At the rev-vdW-DF2 level, a neutral Mo-on-S antisite (site 3 of 4) in W3MoS8 (space group Pmm2) (24-atom cell) shows a calculated gap between filled and empty levels of 0.000 eV. According to rigid-ion Morse (force field), MgZn5O6 (space group #115) has an energy of mixing from MgO and ZnO in the Pm-3n structure of 0.208 meV/atom. According to DFT-PBEsol, a V_O^{0} center (3-fold site) in TiO2 (space group #62) (24-atom cell, O-rich) (remark: doubtful: it includes the strain energy of another functional's geometry) has a formation energy of 5.26 eV. At the DFT (LDA) level, a 2D sheet of Sb2Se2Te (space group #160) (2 layers) shows a calculated smallest direct gap of 0.433 eV.